Crystal, Symmetry, System, Theory, Remark, Result
Ga1 Li2, Cmcm, -, DFT (LDA), -, "near-Fermi-level density of states (DOS, window half-width ≈ 0.4 eV) 0.252 states/eV per atom"
ordered InTe0.5Se0.5, Cm, "atomically thin sheet, 1 layer thick", r2SCAN+D3(BJ), doubtful, ionization potential 5.85 eV
Ge5SiN8, Pm, "Bi substituting for Ge (site 1 of 5), 1 in 10", DFT (r2SCAN), "doubtful: the moment doesn't fit the electron count, so bands are partly filled on this k-mesh", net spin magnetisation per cell 0.777 μB; largest atomic spin magnetic moment 0.166 μB
Ni1 Pd1(10-10) slab, R-3m, 5.4 Å thick film, DFT-PBE, -, surface formation energy 1.66 J/m2
ordered In0.5Ga0.5As, P3m1, "neutral In vacancy (site 3 of 3), 36-atom simulation cell, with respect to the elemental phases", MACE-MPA-0 (machine-learned potential), -, E_f 2.35 eV
Fe2 O1 Se1, Cmmm, -, DFT-PBEsol, -, "near-Fermi-level density of states (DOS, window half-width ≈ 0.4 eV) 1.049 states/eV per atom; largest atomic spin magnetic moment 2.526 μB"
C1 Si9, Imm2, -, MACE-MPA-0 (machine-learned potential), -, G_VRH 43.58 GPa; Young's modulus (Voigt–Reuss–Hill average) 109.7 GPa
Ba2 Ca1 Mo1 O6, I4/m, "La replacing Ba, 1 out of 6", DFT (r2SCAN), -, net spin magnetisation per cell 0.978 μB